Simulation summary

Pd in Fm-3m; GGA-PBEsol; bulk modulus B_0: 205 GPa; vs expt.: bulk modulus 187 GPa (fcc)
Fe3Pd4Cu in P4/mmm; r²SCAN; bulk modulus B_0: 177 GPa
ordered Mg0.75Zn0.25Se in I-42m; r²SCAN; bulk modulus B_0: 53 GPa
PtGe2 in Pnnm; r²SCAN; bulk modulus B_0: 127 GPa